Calculated properties

MnNaTe<sub>2</sub> (space group P-3m1, #164); r2SCAN meta-GGA; volumetric mass density 5.10 g/cm^3; energy above the lowest-energy combination of other phases 28 meV per atom; atomisation energy per atom 2.93 eV atom⁻¹; D(E<sub>F</sub>) 0.54 per eV per atom [observed: MnNaTe2 (P3m1): density = 4.068 g/cm³ (single crystal, X-ray density, single-crystal X-ray diffraction)]
ZrNa<sub>2</sub>As<sub>2</sub> (space group I4<sub>1</sub>/acd, #142), no spin; r2SCAN+rVV10; volumetric mass density 3.53 g/cm^3; atomisation energy per atom 3.58 eV atom⁻¹
P<sub>2</sub>SeS (space group Cc, #9); r2SCAN+D4; volumetric mass density 2.47 g/cm^3; energy above the lowest-energy combination of other phases 30 meV per atom
Mn<sub>2</sub>RbCl<sub>5</sub> (space group P6/mmm, #191); r2SCAN+U; volumetric mass density 2.05 g/cm^3; energy above the lowest-energy combination of other phases 275 meV per atom
LiBO2 (space group Pmc21); r2SCAN+rVV10; volumetric mass density 2.90 g/cm^3; energy above the lowest-energy combination of other phases 73 meV per atom; atomisation energy per atom 5.94 eV atom⁻¹ [observed: LiBO2 (phase not stated): density = 2.18 g/cm³ (298 K, monoclinic)]
Ac<sub>2</sub>SbI<sub>3</sub> (space group Pc, #7); r2SCAN+D4; volumetric mass density 6.07 g/cm^3; energy above the lowest-energy combination of other phases 165 meV per atom
Cu<sub>2</sub>Y (space group Imma, #74); r2SCAN meta-GGA; volumetric mass density 6.78 g/cm^3; energy above the lowest-energy combination of other phases -27 meV per atom; atomisation energy per atom 4.21 eV atom⁻¹; D(E<sub>F</sub>) 0.61 per eV per atom
InPd<sub>9</sub> (space group P4/mmm, #123); DFT (PBE); volumetric mass density 11.30 g/cm^3; energy above the lowest-energy combination of other phases 13 meV per atom; atomisation energy per atom 3.75 eV atom⁻¹; D(E<sub>F</sub>) 1.60 per eV per atom
Sc8Rh7 (space group Pm-3m); r2SCAN meta-GGA; volumetric mass density 6.81 g/cm^3; energy above the lowest-energy combination of other phases 42 meV per atom; atomisation energy per atom 5.65 eV atom⁻¹; D(E<sub>F</sub>) 0.60 per eV per atom
KCs<sub>2</sub>P<sub>7</sub> (space group P1, #1); r2SCAN meta-GGA; volumetric mass density 2.57 g/cm^3; energy above the lowest-energy combination of other phases 31 meV per atom; atomisation energy per atom 3.10 eV atom⁻¹
UPtAl (space group P-62m); r2SCAN meta-GGA; volumetric mass density 12.80 g/cm^3; energy above the lowest-energy combination of other phases -87 meV per atom; atomisation energy per atom 5.79 eV atom⁻¹; D(E<sub>F</sub>) 0.57 per eV per atom
NaCl-type RhH; r2SCAN meta-GGA; volumetric mass density 10.61 g/cm^3; D(E<sub>F</sub>) 0.48 per eV per atom
Gd<sub>6</sub>BSb<sub>2</sub> (space group P-62m, #189); DFT (PBE); volumetric mass density 8.24 g/cm^3; energy above the lowest-energy combination of other phases 51 meV per atom; atomisation energy per atom 4.35 eV atom⁻¹; D(E<sub>F</sub>) 0.75 per eV per atom
PtTl<sub>2</sub>I<sub>4</sub>Cl<sub>2</sub> (space group P2<sub>1</sub>/c, #14); r2SCAN+rVV10; volumetric mass density 6.66 g/cm^3; energy above the lowest-energy combination of other phases 13 meV per atom; atomisation energy per atom 2.78 eV atom⁻¹
Bi<sub>2</sub>HgCs<sub>4</sub> (space group R-3m, #166); r2SCAN+rVV10; volumetric mass density 4.90 g/cm^3; energy above the lowest-energy combination of other phases -25 meV per atom; atomisation energy per atom 1.81 eV atom⁻¹
P2OSF4 (space group Cmc21); r2SCAN+D4; volumetric mass density 2.15 g/cm^3
B11 TiAg (space group P4/nmm); r2SCAN meta-GGA; volumetric mass density 7.55 g/cm^3; energy above the lowest-energy combination of other phases -11 meV per atom; atomisation energy per atom 3.83 eV atom⁻¹; D(E<sub>F</sub>) 0.33 per eV per atom
half-Heusler SnAuLu; r2SCAN meta-GGA; volumetric mass density 11.32 g/cm^3; energy above the lowest-energy combination of other phases -163 meV per atom; atomisation energy per atom 4.55 eV atom⁻¹
PdAgLiI<sub>6</sub> (space group P312, #149); r2SCAN+rVV10; volumetric mass density 5.49 g/cm^3; energy above the lowest-energy combination of other phases 28 meV per atom; atomisation energy per atom 2.42 eV atom⁻¹
ZnCu<sub>2</sub>Ca<sub>2</sub>Ge<sub>3</sub> (space group P2<sub>1</sub>/m, #11); r2SCAN meta-GGA; volumetric mass density 5.40 g/cm^3; energy above the lowest-energy combination of other phases 18 meV per atom; atomisation energy per atom 3.61 eV atom⁻¹; D(E<sub>F</sub>) 0.35 per eV per atom
LiAgCr2O4 (space group P-3m1); r2SCAN meta-GGA; volumetric mass density 5.73 g/cm^3; energy above the lowest-energy combination of other phases 3 meV per atom; atomisation energy per atom 4.89 eV atom⁻¹
Cr(SO4)F (space group C2/c); r2SCAN+U; volumetric mass density 3.35 g/cm^3
Lu<sub>2</sub>SbSe<sub>3</sub>I<sub>3</sub> (space group Cm, #8); rev-vdW-DF2; volumetric mass density 5.95 g/cm^3
MgCrN2 (space group R-3m); r2SCAN meta-GGA; volumetric mass density 4.71 g/cm^3; atomisation energy per atom 4.53 eV atom⁻¹; D(E<sub>F</sub>) 0.69 per eV per atom